Computed values

When Zr13Zn2 (212) (P-1) is calculated with r²SCAN, the surface energy per unit area is 1.7 J/m^2. We ran r²SCAN on a neutral Nb vacancy in NbBO4 (I4_1/amd) (niobium-rich environment) and found that its E_f is 17.2 eV. When Ta2NbS6 (P-31m) is calculated with r2SCAN+D4, the average volume per atom is 20 A^3/atom. When cristobalite-type BAsO4 (I-4) is calculated with HSE06, the calculated direct band gap is 7.26 eV. When SrBi2O6 (P-31m) is calculated with QSGW with the vertex, the vertex-corrected QSGW band gap is 3.70 eV and the minimum direct band gap from QSGW with vertex corrections is 3.86 eV. In the lab, SrBi2O6 (P-31m) shows an optical gap of 2.0 eV (diffuse reflectance). We ran PBEsol on Ti4BN2 (Cmcm) and found that its bulk modulus B0 is 236 GPa. When Ta5W (201) (C2/m) is calculated with r²SCAN, the surface energy per unit area is 2.8 J/m^2. We ran r2SCAN+rVV10 on the (101) surface of TiAuAl2 (P4/mmm) and found that its surface energy per unit area is 2.0 J/m^2.